Simulation summary

We ran r2SCAN+rVV10 on the reaction GeH2(g) + H* → GeH3* (insertion in a surface bond) at a surface Si atom on H-passivated Si(111) (1.15 nm² cell) and found that its change in the cell's outward dipole (at the transition state, from the surface before the step) is -0.04 e Å, its Hirshfeld charge of the reacting Si atom (at the transition state) is 0.06 e, its Hirshfeld charge of the reacting H atom (at the transition state) is -0.05 e, its Hirshfeld charge of the reacting Ge atom (at the transition state) is 0.10 e and its change in the cell's outward dipole (with the products adsorbed, from the surface before the step) is -0.01 e Å.